Calculated properties

* silver nickel fluoride AgNiF6 in R-3, No. 148: r2SCAN+U ⟨V_Bader⟩(Ag) 12.6 Å³, ⟨V_Bader⟩(Ni) 6.9 Å³, ⟨V_Bader⟩(F) 13.1 Å³
* chromium titanium tantalum oxide CrTiTaO6 in P-31c, No. 163: r2SCAN+U net magnetization 0.00 μB/atom
* C29H33BNO2P in P1, No. 1: r²SCAN E_g (r2SCAN, no SOC) 3.51 eV
* Sc2Ru3Sn5 in I-43m: r²SCAN unscreened free-electron (Drude) plasma energy 2.62 eV, lowest plasmon energy 15.25 eV, absorptance averaged over the solar spectrum in the opaque limit 52 %, visible light transmission (VLT) through a 10 nm film 19 %, average imaginary part of the interband relative permittivity (800–2500 nm) 14